Simulation summary

[ωB97M-V//ωB97X-D3(BJ)] gaseous CoCp(CO)(OH2), name: aqua(carbonyl)(cyclopentadienyl)cobalt (remark: a ground state's spin is unsure): ground-state spin multiplicity (2S + 1) = 3